{"compound": "RbK₂InCl₄ (rubidium potassium indium chloride)", "space_group": "P2/m", "system": "ε_biax = +1.5% in the (001) plane", "method": "HISS", "theoretical band gap [eV]": 4.58}
{"compound": "ordered ReS₀.₅Se₁.₅", "space_group": "P3̄m1", "method": "vdW-DF-cx", "density of states within about 0.4 eV of the Fermi level [states/eV per atom]": 0.579}
{"compound": "Y₂Pt₂Sn intermetallic", "space_group": "Immm", "method": "HSE12s", "density of states within about 0.2 eV of the Fermi level [states/eV per atom]": 0.460}
{"compound": "Cs2AcLaSeS3", "space_group": "Pm", "method": "DFT-r2SCAN", "volume [Å³/atom]": 35.0}
{"compound": "Ti₂InAlC (titanium indium aluminum carbide)", "space_group": "P4/mmm", "method": "vdW-DF-cx", "density of states within about 0.2 eV of the Fermi level [states/eV per atom]": 0.740}
{"compound": "ScIn₂AlO₆ (scandium indium aluminum oxide)", "space_group": "C2/m", "method": "DFT-HSE06", "theoretical smallest direct gap [eV]": 3.226}
{"compound": "Pd₃FeZn₂ intermetallic", "space_group": "P4/mmm", "method": "DFT (LDA)", "volume [Å³/atom]": 13.2}
{"compound": "Cs₃Au₃P₂ (cesium gold phosphide)", "space_group": "R3̄m", "method": "DFT-r2SCAN", "remark": "without LO-TO splitting", "highest zone-center phonon [cm-1]": 309}
{"compound": "CdAg₂SiSe₄", "space_group": "Pmn2₁", "method": "DFT-HSE06", "density [g/cm³]": 5.382, "mean distance to the nearest neighbour [Å]": 2.417, "lattice constant a [Å]": 8.111, "lattice constant b [Å]": 7.383, "lattice constant c [Å]": 6.927, "mean distance from Se to its nearest neighbour [Å]": 2.287}
{"compound": "HfZrPtS₆ (hafnium zirconium platinum sulfide)", "space_group": "Cm", "system": "in the unit cell of HfZrPtSe₆", "method": "rVV10", "theoretical band gap [eV]": 1.09}
{"compound": "Sc₂InGaO₆ (scandium indium gallium oxide)", "space_group": "P3̄m1", "system": "under an applied pressure of 6 GPa", "method": "QSGW", "theoretical smallest direct gap [eV]": 5.183}
{"compound": "Cd4Zn2Se2Te3S", "space_group": "P1", "method": "DFT-HSE06", "lowest optical phonon at the zone centre (negative if imaginary) [cm⁻¹]": 37.43}
{"compound": "CaAlGa2", "space_group": "Cmcm", "method": "r2SCAN+rVV10", "formation energy [eV/atom]": -0.39}
{"compound": "Pd₂AgZn₆ intermetallic", "space_group": "P6̄2m", "method": "r2SCAN+SOC", "density of states within about 0.2 eV of the Fermi level [states/eV per atom]": 0.265}
{"compound": "Pt₂Cd₃ intermetallic", "space_group": "P3̄m1", "method": "DFT-PBEsol", "bulk modulus [GPa]": 120}
{"compound": "RbGeO₆I", "space_group": "P312", "method": "DFT-HSE06", "theoretical smallest direct gap [eV]": 4.861}
{"compound": "FeMn2Pt2Ni4", "space_group": "Immm", "method": "PBEsol+DMFT", "remark": "not the ground state", "largest lasting moment of a d shell in the paramagnet [μB]": 3.358, "largest instantaneous moment of a d shell [μB]": 3.569}
{"compound": "ZnAg₂SiO₄", "space_group": "Pc", "method": "PET-MAD-S 1.6 (machine-learned potential)", "remark": "without LO-TO splitting", "highest zone-center phonon [cm-1]": 906}
{"compound": "PtO2F2", "space_group": "P-1", "method": "rVV10", "hole mass (harmonic mean over directions) [m_e]": 3.158, "shear modulus (Hill average) [GPa]": 16.89, "Young's modulus (Hill average) [GPa]": 43.79, "Poisson's ratio (Hill average)": 0.296}
{"compound": "InGa₂Al₂N₅ (indium gallium aluminum nitride)", "space_group": "Cm", "method": "DFT-r2SCAN", "mean distance from Ga to its 4 nearest neighbours [Å]": 1.960, "mean distance from In to its 4 nearest neighbours [Å]": 2.132}
{"compound": "Heusler AlFe₂V", "method": "WC", "formation energy [eV/atom]": -0.47}
{"compound": "zinc-blende indium nitride", "method": "DFT-HSE06", "theoretical smallest direct gap [eV]": 0.540, "lab value": "band gap = 0.61 eV (zincblende, direct)"}
{"compound": "In3Sc2Os", "space_group": "P4/mmm", "method": "rev-vdW-DF2", "formation energy [eV/atom]": -0.30}
{"compound": "Na2AgAuSe2", "space_group": "P-6m2", "system": "on the lattice of Na2AgAuTe2", "method": "DFT-PBEsol", "theoretical band gap [eV]": 0.00}